Computed values

HSE gives a (11-20) slab of Zn$_4$SSe$_3$ in P3m1 (5.9 Å film) an average distance from each atom to its closest neighbor of 2.365 Å, a geometric slab thickness excluding atomic radii of 4.316 Å and a minimum nearest-neighbour distance of 2.257 Å. r²SCAN+rVV10 gives Mo substituting for S in GaS in R-3m (1 in 14) a unit cell dimension a of 3.607 Å, a c lattice constant of 22.09 Å, a doped-site bond distance d$_{avg}$, averaged over the 3 nearest neighbours of 2.638 Å and a ΔV/V (per-atom volumes) of -3.984 %. BLYP predicts that Ga on the Cu site in CuAu$_3$ in Pm-3m (12.5% Ga) has an electronic DOS in a window of about ±0.4 eV centered on the Fermi energy of 0.297 states/eV per atom. HSE gives Sb on the Sn site in Sn$_3$Zr$_5$C in P6$_3$/mcm (1 in 12) a substitutional energy of -0.54 eV. r²SCAN predicts that Cl on the S site (site 4 of 7) in Zn$_7$HgS$_7$Te in Pm (7.14% Cl) has a unit cell dimension a of 6.896 Å, a b-axis length of 3.929 Å, a c lattice constant of 12.93 Å, a doped-site bond distance d$_{avg}$, averaged over the 4 nearest neighbours of 2.632 Å and a ΔV/V (per-atom volumes) of 2.461 %. GGA-PBEsol predicts that a neutral As vacancy (next to 4 B) in InB5P3As3 in Cm (36-atom cell) has an electronic DOS in a window of about ±0.4 eV centered on the Fermi energy of 0.180 states/eV per atom. PET-OMat-S (machine-learned potential) gives a neutral vacant Nb site in CuPd$_6$Nb in P4/mmm (32-atom cell, from the pure elements) a defect formation energy of 3.28 eV. HSE predicts that a nanosheet of InSbO$_3$ has a calculated largest gap near E$_F$ of 4.392 eV and a calculated energy gap between occupied and unoccupied states of 4.392 eV.